DFT results

Crystal & Symmetry & Method & Screening wave vector [Å⁻¹] \\
\hline
AgI4In & I-4, tetragonal & a fit to the RPA's screening (on r2SCAN's bands) & 1.15 \\